Calculated properties

LiZnN (F-43m), holes by HSE06 + spin-orbit coupling -> maximum PF/τ at 300 K 19 ×10¹⁰ W/(m K² s), maximum PF/τ at 600 K 52 ×10¹⁰ W/(m K² s), maximum PF/τ at 900 K 90 ×10¹⁰ W/(m K² s)
CrVO4-type TlPO4, hole transport by r2SCAN + spin-orbit coupling -> maximum PF/τ at 300 K with a Seebeck coefficient of at least 100 μV/K in magnitude 12 ×10¹⁰ W/(m K² s)